Compound	Symmetry	Case	Theory	Remark	Result
wurtzite AlN	-	complex formed by a boron atom occupying an aluminum lattice site and a scandium atom occupying an aluminum lattice site, charge +1, spin 1/2, about Cs symmetry, nucleus: Sc with 4 N at 2.03 to 2.12 Å, part of the defect, 3.01 Å from the atom with the most spin	hybrid DFT (HSE06)	not checked against measurements	nuclear quadrupole coupling constant of ⁴⁵Sc -11.6 MHz; EFG asymmetry parameter η 0.42
monoclinic HfO2	P21/c	Sc on Hf's site next to interstitial Cu, charge -1, spin 1/2, about C1 symmetry, nucleus: Sc with 7 O at 2.11 to 2.31 Å and 1 Cu at 2.58 Å, part of the defect, 2.58 Å from the atom with the most spin	DD-PBE0 on HSE06 geometries	not checked against measurements; this charge is never the stable one; the sign means little, as η is near 1	nuclear quadrupole coupling constant of ⁴⁵Sc 10.5 MHz
wurtzite GaN	-	complex formed by a calcium atom occupying a gallium lattice site and a scandium atom occupying a gallium lattice site, charge +1, spin 1, about Cs symmetry, nucleus: Sc with 4 N at 2.02 to 2.08 Å, part of the defect, 4.84 Å from the atom with the most spin	PBEsol on HSE06 geometries	not checked against measurements	nuclear quadrupole coupling constant of ⁴⁵Sc 7.76 MHz
HfZrO4	#7	complex formed by a fluorine atom occupying an oxygen lattice site and a scandium atom occupying a hafnium lattice site, polar orthorhombic phase, Hf and Zr in alternate (001) planes, charge -1, spin 1/2, on the O site with 2 Hf and 1 Zr at a mean 2.11 Å, about C1 symmetry, nucleus: Sc with 6 O at 2.11 to 2.34 Å and 1 F at 2.13 Å, part of the defect, 3.97 Å from the atom with the most spin	hybrid DFT (HSE06)	not checked against measurements	nuclear quadrupole coupling constant of ⁴⁵Sc 12.7 MHz; EFG asymmetry parameter η 0.41
m-ZrO2	-	complex formed by a scandium atom occupying a zirconium lattice site and a scandium atom occupying a zirconium lattice site, charge -1, spin 1/2, about C1 symmetry, nucleus: Sc with 7 O at 2.06 to 2.35 Å, part of the defect, 2.19 Å from the atom with the most spin	hybrid DFT (HSE06)	not checked against measurements; this charge is never the stable one	nuclear quadrupole coupling constant of ⁴⁵Sc -12.2 MHz; EFG asymmetry parameter η 0.08